{"compound": "O interstitial near the amorphous La2O3/amorphous SiO2 interface", "system": "4.4 Å from interface 1 in the amorphous La2O3 layer, with 2 La and 1 Si nearest neighbors at charge +2 versus 2 La and 1 Si at charge -2", "method": "HSE06", "remark": "one site in one model; the defect moves or rebonds away from this site; its depth differs with its charge; this method missed its lab check", "transition level above valence band of amorphous La2O3 (+2/0) [eV]": 1.31, "transition level below conduction band of amorphous La2O3 (+2/0) [eV]": 3.41, "transition level above valence band of amorphous SiO2 (+2/0) [eV]": 3.39, "transition level below conduction band of amorphous SiO2 (+2/0) [eV]": 4.08}